Within DFT-r2SCAN, an O atom (bonded to 3 In; 2.71 Å from the defect) at an O vacancy holding two H (charge 0; as two H on metals; the missing O was bonded to 2 In and 2 Zn; nearest metals In at 2.1 Å, Zn at 2.3 Å, In at 2.4 Å, Zn at 2.6 Å and Zn at 3.7 Å) in amorphous In-Ga-Zn oxide (In:Ga:Zn = 5:1:3) (remark: such values missed their lab check; a learned potential made the glass) is found to have a C_Q (e²qQ/h) of ¹⁷O of 4.30 MHz and a quadrupole asymmetry parameter η of 0.26.
An O atom (bonded to 3 In and 1 Ga; 2.57 Å from the defect) at interstitial H (charge -1; as H on metal; nearest metals In at 1.9 Å, In at 2.0 Å, In at 2.7 Å, In at 2.9 Å and In at 3.5 Å) in amorphous indium gallium zinc oxide with an atomic ratio of In:Ga:Zn = 4:1:1 was studied in DFT-r2SCAN (remark: such values missed their lab check; a learned potential made the glass; usually not the lowest form at this charge), where its C_Q (e²qQ/h) of ¹⁷O equals -2.69 MHz and its quadrupole asymmetry parameter η equals 0.89.
Within LAK on r2SCAN geometries, an O atom (bonded to 3 Ga at 1.85 to 1.87 Å) in In-Ga-O in the amorphous phase (In:Ga at. ratio 1:5) (pristine, quenched model 4) (remark: such values missed their lab check; a learned potential made the glass) is found to have a C_Q (e²qQ/h) of ¹⁷O of 4.63 MHz.
Within DFT-r2SCAN, an O atom (bonded to 2 Ga and 1 Zn; 2.85 Å from the defect) at interstitial H (charge -1; as a hydroxyl; nearest metals Zn at 2.3 Å, Zn at 2.5 Å, Zn at 2.6 Å, Zn at 2.6 Å and Ga at 2.8 Å) in Ga-Zn-O in the amorphous phase (Ga:Zn at. ratio 1:1) (remark: such values missed their lab check; a learned potential made the glass; metals trap two of the electrons) is found to have a C_Q (e²qQ/h) of ¹⁷O of 5.87 MHz and a quadrupole asymmetry parameter η of 0.27.
An O atom (bonded to 4 Zn at 1.96 to 2.01 Å) in amorphous Ga-Zn oxide (Ga:Zn = 1:5) (defect-free, quenched sample 5) was studied in LAK on r2SCAN geometries (remark: such values missed their lab check; a learned potential made the glass), where its C_Q (e²qQ/h) of ¹⁷O equals 0.97 MHz.
Within HSE06 on r2SCAN geometries, an O atom (bonded to 3 In and 1 Ga; 2.94 Å from the defect) at interstitial H (charge -1; as H on metal; nearest metals In at 1.8 Å, Ga at 2.5 Å, Zn at 2.7 Å, In at 3.0 Å and Ga at 3.1 Å) in amorphous indium gallium zinc oxide with an atomic ratio of In:Ga:Zn = 3:2:1 (remark: such values missed their lab check; a learned potential made the glass; usually not the lowest form at this charge) is found to have a C_Q (e²qQ/h) of ¹⁷O of 1.08 MHz.
Within DFT-r2SCAN, an O atom (bonded to 3 Ga; 3.68 Å from the defect) at an O vacancy (charge +2; the missing O was bonded to 3 Ga; nearest metals Ga at 1.7 Å, Ga at 2.3 Å, Ga at 2.3 Å, Ga at 3.4 Å and Ga at 3.6 Å) in amorphous indium gallium zinc oxide with an atomic ratio of In:Ga:Zn = 1:4:1 (remark: such values missed their lab check; a learned potential made the glass) is found to have a C_Q (e²qQ/h) of ¹⁷O of 3.68 MHz and a quadrupole asymmetry parameter η of 0.14.
An O atom (bonded to 1 In and 2 Ga; to 2 In and 2 Ga without the defect; 3.61 Å from the defect) at an O vacancy (charge +2; the missing O was bonded to 2 In and 2 Zn; nearest metals Zn at 2.2 Å, In at 2.5 Å, Zn at 2.6 Å, In at 2.7 Å and Zn at 3.6 Å) in amorphous indium gallium zinc oxide with an atomic ratio of In:Ga:Zn = 3:1:1 was studied in DFT-r2SCAN (remark: such values missed their lab check; a learned potential made the glass), where its C_Q (e²qQ/h) of ¹⁷O equals 4.88 MHz and its quadrupole asymmetry parameter η equals 0.24.
An O atom (bonded to 1 Ga and 3 Zn; 3.35 Å from the defect) at an O vacancy (charge 0; the missing O was bonded to 1 Ga and 3 Zn; nearest metals Zn at 1.6 Å, Zn at 1.7 Å, Ga at 1.8 Å, Zn at 2.3 Å and Zn at 3.5 Å) in Ga-Zn-O in the amorphous phase (Ga:Zn at. ratio 1:2) was studied in LAK on r2SCAN geometries (remark: such values missed their lab check; a learned potential made the glass), where its C_Q (e²qQ/h) of ¹⁷O equals 2.30 MHz.
Within DFT-r2SCAN, an O atom (bonded to 3 In and 1 Zn; 2.94 Å from the defect) at interstitial H (charge +1; as a hydroxyl; nearest metals Zn at 2.3 Å, Zn at 2.3 Å, In at 2.5 Å, In at 2.6 Å and In at 2.7 Å) in In-Zn-O in the amorphous phase (In:Zn at. ratio 5:1) (remark: such values missed their lab check; a learned potential made the glass; the sign means little, as η is near 1) is found to have a C_Q (e²qQ/h) of ¹⁷O of 2.77 MHz and a quadrupole asymmetry parameter η of 0.93.
An O atom (bonded to 2 In, 1 Ga and 1 Zn; 3.23 Å from the defect) at an O vacancy (charge 0; the missing O was bonded to 3 In and 1 Zn; nearest metals Zn at 1.9 Å, In at 1.9 Å, In at 2.1 Å, In at 2.3 Å and Ga at 3.3 Å) in amorphous indium gallium zinc oxide with an atomic ratio of In:Ga:Zn = 2:1:3 was studied in DFT-r2SCAN (remark: such values missed their lab check; a learned potential made the glass), where its C_Q (e²qQ/h) of ¹⁷O equals -2.36 MHz and its quadrupole asymmetry parameter η equals 0.57.
An O atom (bonded to 1 Ga and 2 Zn; 3.46 Å from the defect) at an O vacancy holding two H (charge 0; as two H on metals; the missing O was bonded to 4 Zn; nearest metals Zn at 1.8 Å, Zn at 2.1 Å, Zn at 2.4 Å, Zn at 2.8 Å and Ga at 3.4 Å) in amorphous indium gallium zinc oxide with an atomic ratio of In:Ga:Zn = 1:3:6 was studied in DFT-r2SCAN (remark: such values missed their lab check; a learned potential made the glass), where its C_Q (e²qQ/h) of ¹⁷O equals 4.95 MHz and its quadrupole asymmetry parameter η equals 0.41.